Simulation summary

r²SCAN predicts that CaCu (space group Pm-3m) has a calculated energy band gap of 0.00 eV.
HSE06 gives CaFeIrGe2 (space group C2) a calculated energy band gap of 0.00 eV.